Calculated properties

Al₃Pt₁₂Nb in P4/mmm, tetragonal, neutral Pt vacancy (V_Pt) (site 1 of 5), 32-atom cell by r2SCAN-L => DOS near EF (about ±0.4 eV) 0.450 states/eV per atom